DFT results

Compound & Space group & Case & Theory & Remark & Result \\
\hline
PtSnTe (platinum tin telluride) & No. 29 & - & DFT (PBEsol) & without LO-TO splitting & highest zone-center phonon frequency 189 cm⁻¹ \\
TaPdZn2 & P4/mmm & neutral Pd-on-Ta antisite, 32-atom cell, from the pure elements & r2SCAN+SOC & - & formation energy -0.3 eV \\
Ba-Ca-Mg-Zn compound BaCaMgZn & No. 216 & neutral C interstitial, 32-atom supercell, referenced to the pure elements & optB88-vdW & doubtful: it includes the strain energy of another functional's geometry & formation energy 1.5 eV \\
Sr-Ca-Ag-Al compound Sr$_{2}$CaAg$_{2}$Al$_{7}$ & No. 12 & neutral Al vacancy (site 1 of 3), 36-atom supercell, referenced to the pure elements & r2SCAN meta-GGA & - & formation energy 1.4 eV \\
W-Pd-Cu compound WPd$_{5}$Cu$_{4}$ & No. 123 & - & SG4 & - & density of states within about 0.2 eV of the Fermi level 0.647 states/eV per atom \\
Ag6ZnGa5 & C2/m & neutral Ag-on-Ga antisite (next to 6 Ag and 6 Ga), 36-atom cell, from the pure elements & PET-OMAD-S (machine-learned potential) & doubtful: it relaxed to a cell whose proportions differ from the given one's by over 8% & formation energy -0.1 eV \\
HfFeGe (hafnium iron germanide) & No. 129 & - & DFT (PBEsol) & - & density of states within about 0.2 eV of the Fermi level 0.609 states/eV per atom; shear modulus (Hill average) 73.17 GPa; Young's modulus (Hill average) 189.5 GPa; elastic constant C11 226.0 GPa; elastic constant C12 85.00 GPa; elastic constant C13 129.3 GPa \\
Ga$_{2}$Al$_{3}$PAs$_{4}$ & No. 160 & (11$\bar{2}$0) surface, 8.0 Å thick film & HSE06 hybrid DFT & - & calculated band gap 1.8 eV \\